Simulation summary

SiH3/Ir(111), clean surface, coverage 0.98 per nm², reacted: split into SiH (on Ir) and 2 × H (on Ir), 2 Si-H bonds opened | vdW-DF2 (remark: the same calculation in r2SCAN+rVV10 missed its lab check; other products may be lower) | reactive adsorption energy from the gas (negative if exothermic) -3.39 eV
non-crystalline In–Ga–Zn oxide with [In]:[Ga]:[Zn] = 5:1:3, O atom (bonded to 3 In and 1 Zn; 2.71 Å from the defect) at interstitial H (charge -1; as H on metal; nearest metals Zn at 1.6 Å, Zn at 1.7 Å, Zn at 2.9 Å, In at 2.9 Å and Ga at 3.0 Å) | HSE06 on r²SCAN geometries (remark: such values missed their lab check; a learned potential made the glass; usually not the lowest form at this charge) | nuclear quadrupole coupling constant C_Q of ¹⁷O -1.35 MHz
TiN(111), with a full layer of O in the places of the next N, and H on one O in three, O atom (bonded to N, and to Ti of the surface) of intact adsorbed NO, coverage 1.08 per nm² | RPBE ΔSCF on r²SCAN+rVV10 geometries (remark: not checked against measurements; an idealized termination; a bond of the surface opens) | O 1s CLS relative to O coordinated to 2 H in an isolated H2O molecule, with the pre-adsorption surface work function added -5.68 eV
activated complex through which HI oxidatively adds to PtCl2(CO)2 in the gas phase to yield PtHCl2I(CO)2, singlet path | ωB97X-D3(BJ) | imaginary frequency ν‡ (absolute value) 340 cm-1 | net Hirshfeld charge on the first reactant moiety -0.01 e
C at the asymmetric 31° grain boundary (-5 -3 4)/(-3 2 1) in θ-CuAl2, lowest arrangement found, 5.44 solute atoms per nm² | DFT (r2SCAN) (remark: the solute changed the boundary's structure; a lower structure may exist) | min. C-Al interatomic distance, d_min 1.96 Å | mean volume of the Voronoi polyhedra centred on solute carbon atoms 10.0 Å3
β-phase Si3N4(0001) with surface group densities of 6.0 nm⁻² (NH2) and 6.0 nm⁻² (NH), reaction Hf-N-H* + TaCl5 → Hf-N-TaCl4* + HCl (next cycle's ligand exchange; following N-H* + HfCl4 → N-HfCl3* + HCl and then N-HfCl3* + NH3 → N-HfCl2(NH2)* + HCl and then N-HfCl2(NH2)* + NH3 → N-HfCl(NH2)2* + HCl and then N-HfCl(NH2)2* + NH3 → N-Hf(NH2)3* + HCl; the grafted Hf is bonded to one N and two NH2 of the surface), 1.50 nm² cell | RPBE//r²SCAN+rVV10 (remark: r2SCAN+rVV10 missed its lab check on barriers; a higher saddle may lie on the way; other bonds change too) | activation barrier from the adsorbed state 0.23 eV | effective energy barrier including the desorption step (largest climb from any state to any later state) 1.12 eV
gaseous ZrCp2, name: bis(cyclopentadienyl)zirconium | ωB97M-V//ωB97X-D3(BJ) | zirconium 4d content of the orbital vacated by vertical electron removal 78 % | carbon 2p content of the orbital vacated by vertical electron removal 19 % | r_rms of the orbital vacated on vertical ionisation 1.8 Å
subsurface O_i in Pd(100), 1.6 O atoms/nm², most stable site 2.15 to 4.3 Å deep | BEEF-vdW on rescaled rev-vdW-DF2 geometries (remark: the same calculation in rev-vdW-DF2 missed its lab check on pure metals) | absorption energy (O referenced to gas-phase H2O − H2, negative = exothermic) 2.81 eV | energy relative to adsorbed O 1.53 eV
methylated amorphous SiO2 (a model of SiOCH), with 2.8 Si-CH3 and 1.4 OH per nm², carrying the product of O-H* + Mo(NtBu)2(NMe2)2 → O-Mo(NtBu)2(NMe2)* + HNMe2, reaction Mo(NtBu)2(NMe2)* + H2 → MoH(NtBu)(NHtBu)(NMe2)*, 1.45 nm² cell | r²SCAN+rVV10 (remark: one patch of a glass that a learned potential made; the reference surface relaxed to a lower form; the slab may have a lower form) | bond distance of the new H-N bond in the final state 1.02 Å | bond distance of the new Mo-H bond in the final state 1.70 Å
gaseous (SiMeCl2)2, name: 1,1,2,2-tetrachloro-1,2-dimethyldisilane | ωB97X-D3(BJ) | zero-point energy 2.262 eV
a-HfO2 with an OH site density of 6.7 sites/nm², methoxo(methyl)bis(methylcyclopentadienyl)hafnium adsorbed on a full inhibitor layer of bis(dimethylamino)dimethylsilane (bound by SiMe2(NMe2)2 + H* → SiC4H12N* + C2H7N; 1.7 per nm²), 1.19 nm² cell, gas at 10 Pa | transition-state theory on ωB97M-V//r²SCAN+rVV10 (remark: not checked against measurements; one patch of a glass that a learned potential made; with estimated vibrations) | lg θeq for molecular adsorption at 250 °C, with no reactions considered -7.5
CaF2-type cobalt disilicide, point defect Ni_Co | DFT-PBEsol (remark: not checked against measurements) | hydrostatic strain-induced shift in formation energy at ΔV/V = -1.5% 14 meV | hydrostatic strain-induced shift in formation energy at ΔV/V = +1.5% -14 meV | change in defect formation energy at -2% biaxial strain in the (001) plane 23 meV | change in defect formation energy at +2% biaxial strain in the (001) plane -11 meV | ΔEf at -1% strain under uniaxial stress along [100] 3 meV | ΔEf at +1% strain under uniaxial stress along [100] -1 meV
4-atom ruthenium cluster on the (110) surface of molybdenum, lowest form found, unreacted with the surface | RPBE (remark: the same calculation in r2SCAN+rVV10 missed its lab check) | per-atom dissociation energy of the supported cluster into isolated adatoms 0.05 eV | ΔE for detaching one adatom to infinite separation on the surface 0.13 eV | formation energy per atom relative to the bulk metal 0.16 eV | Eb/n relative to isolated gas-phase atoms (positive = bound) 5.82 eV | reaction energy for dissociation into adsorbed fragments of 2 and 2 atoms 0.34 eV
B-substituted wurtzite Ga0.75Sc0.25N (8.33% cation-site substitution), stress-free, one quasi-random Ga32Sc12B4N48 cell | DFT (r2SCAN) (remark: not checked against measurements) | √(C33^D/ρ) 7.50 km/s
elemental silicon, F_i-C_Si associate, in its lowest form at each charge | hybrid DFT (HSE06) | lowest principal value of the defect elastic dipole, q = -1, Fermi energy at the valence-band maximum (expansion positive) -11.9 eV | middle of the three eigenvalues of the elastic dipole P, charge state q = -1, Fermi level pinned at the VBM, P > 0 for expansion -11.4 eV | P_max(q = -1, EF = E_VBM), largest eigenvalue of the elastic dipole tensor (positive = expansion) -10.7 eV
3C-SiC (space group F-43m), Fe on C's site, in the growth that favours it most, with chemical potentials relative to the elements of -0.17 eV for Fe and -0.22 eV for C | r²SCAN with HSE06 band edges (remark: not checked against measurements) | defect formation energy of the +2 charge state for EF at the valence band edge 2.73 eV | defect formation energy of the +1 charge state for EF at the valence band edge 3.80 eV | defect formation energy of the 0 charge state for EF at the valence band edge 5.53 eV | formation energy with the Fermi level at midgap 4.91 eV
the gas-phase ion-pair formation e⁻ + MoOCl(OEt) → MoOCl⁻ + OEt⁺ (rearranged) + e⁻ | PBE0-D3(BJ)//ωB97X-D3(BJ) (remark: not checked against measurements; a ground state's spin is unsure) | 0 K thermochemical threshold energy 9.08 eV
hydroxylated α-Al2O3(0001) (15.3 bridging OH/nm²), C atom (bonded to 3 H and C; one of 3 alike) of intact adsorbed GaEt3, coverage 0.73 per nm² | r²SCAN+rVV10 | shortest C–H bond 1.09 Å | d_max(C–H) 1.10 Å | bond distance R(C–C) 1.54 Å | vertical position with respect to the top non-H surface atom prior to adsorption 3.1 Å
Ba-site-substituted BaTiO3 in the perovskite structure (2 Ca per 8 f.u.), one quasi-random cell, stress-free, space group P4mm, pseudocubic axes a ≤ b ≤ c | PBEsol on r²SCAN+rVV10 geometries (remark: not checked against measurements) | average BEC of Ca along a 2.57 e | bb component of the Born effective charge tensor averaged over Ca sites 2.57 e | average Born effective charge of Ca along the c axis 2.59 e | average BEC of Ba along a 2.73 e | bb component of the Born effective charge tensor averaged over Ba sites 2.73 e | average Born effective charge of Ba along the c axis 2.87 e
isolated neutral S–Te atom pair, lowest electronic state found, relative to the separate atoms | scalar-relativistic Hartree-Fock (remark: not checked against measurements; the basis may hold a barely bound electron too tightly) | E_int at R = 0.4 Å 2811.0 eV
amorphous indium gallium oxide with an atomic In:Ga ratio of 1:5, In atom (bonded to 5 O; 3.48 Å from the defect) at an O vacancy (charge 0; the missing O was bonded to 1 In and 3 Ga; nearest metals Ga at 1.3 Å, In at 2.2 Å, Ga at 2.4 Å, Ga at 3.0 Å and In at 3.5 Å) | DFT (r2SCAN) (remark: such values missed their lab check, which had only other elements; a learned potential made the glass) | quadrupole coupling constant C_Q of ¹¹⁵In -191 MHz | EFG tensor asymmetry 0.23
the gas-phase dissociative ionization e⁻ + ReOF2 → ReF2 + O⁺ + 2 e⁻ | B2GP-PLYP-D3(BJ)//ωB97X-D3(BJ) (remark: not checked against measurements) | 0 K thermochemical threshold energy 20.67 eV
reaction 3 Rh(C2H4)2Cp(g) + 4/3 Si3H8(g) → Rh3Si4(s) + 3 CpH(g) + 6 C2H4(g) + 23/6 H2(g) | rev-vdW-DF2 (remark: this method missed its lab check, putting depositions too far uphill) | reaction energy without zero-point or thermal corrections -4.92 eV | free energy change of the reaction at 200 °C, 1 bar of each gas -10.51 eV | free energy change of the reaction at 300 °C, 1 bar of each gas -11.60 eV | free energy change of the reaction at 400 °C, 1 bar of each gas -12.68 eV
the gas-phase dissociation BBr3(OMe2)⁻ (in loosely held pieces) → BBr2(OMe2) + Br⁻ | ωB97M-V//ωB97X-D3(BJ) (remark: not checked against measurements) | 0 K dissociation energy 2.87 eV